Calculated properties

## H-saturated Si(110) (one H per surface Si) after addition of 9.6 H/nm², recoil ejection of SiH3 from the surface, COM kick to SiH3 along the outward normal, E_recoil = 8.292 eV, 1 Si-Si bond to slab, group's Si at depth 2.44 Å from topmost atom, A_cell = 1.25 nm², T = 0 K, one run
r2SCAN molecular dynamics results
sphere-integrated magnetic moment on the SiH3 fragment after 7.39 fs: 0.00 Bohr magnetons
sphere-integrated magnetic moment on the SiH3 fragment after 14.99 fs: 0.00 Bohr magnetons
sphere-integrated magnetic moment on the SiH3 fragment after 22.61 fs: 0.00 Bohr magnetons
sphere-integrated magnetic moment on the SiH3 fragment after 29.8 fs: 0.00 Bohr magnetons
sphere-integrated magnetic moment on the SiH3 fragment after 37.55 fs: 0.00 Bohr magnetons
sphere-integrated magnetic moment on the SiH3 fragment after 45.65 fs: 0.00 Bohr magnetons